{"formula": "tetragonal BiTlO2", "sg": "I-4, No. 82", "xc": "r2SCAN+rVV10", "net spin moment [Bohr magnetons per atom]": 0.0}